Computed values

compound, space group, system, method, remark, ionization energy [eV]
NbS2Br2, C2/m, "sheet, 1 layer", MVS, -, 6.00
PbGe2Br6, -, "neutral Br vacancy (next to 2 Ge and 1 Pb) in a sheet, 27-atom cell", r²SCAN, -, 5.01
rhombohedral TiCl2, R3m, "two-dimensional structure, 4-layer", HSE06+D3(BJ), doubtful, 4.51
(11-20) rhombohedral AcCsS2 surface, R-3m, film 11.1 angstroms in thickness, HSEsol, -, 4.52
AlRhCl6, -, two-dimensional structure, GAM, -, 6.99
(100) monoclinic CaBa2B2S6 surface, C2/m, film 9.9 angstroms in thickness, r²SCAN, -, 4.43
RaMg2S3, Immm, "(010) surface, 7.8 Å film", HLE16, -, 5.46
(010) monoclinic InHgCuTe3 surface, Cm, film 11.1 angstroms in thickness, HSE, -, 5.23
orthorhombic ScOBr, Pmmn, "two-dimensional structure, 2-layer", HSEsol, -, 8.09
orthorhombic ordered MoS1.5Te0.5, Pmc21, "two-dimensional structure, number of layers: 1", r2SCAN+rVV10, doubtful, 6.21
(110) monoclinic Tl2MgCl4 surface, C2/m, film 10.8 angstroms in thickness, SCAN, -, 6.48
rhombohedral GaGeSe, R-3m, "two-dimensional structure, number of layers: 1", HSE06+D3, -, 5.36